First-principles data

[r2SCAN+rVV10] clean Si(100)-p(2×2) with buckled dimers, band of the rock of CH3 bonded to N (mixed with the rock of CH3 bonded to C; rock of CH2 bonded to C and N; the higher in wavenumber of 2 such; 3 modes per cell) at the reacting site after the step Hf(NEtMe)4 → Hf(NEtMe)3* + NEtMe*, 1.2 nm² cell (remark: the product may have lower forms): intensity-weighted harmonic frequency ΣI_iω_i/ΣI_i = 1223 cm^-1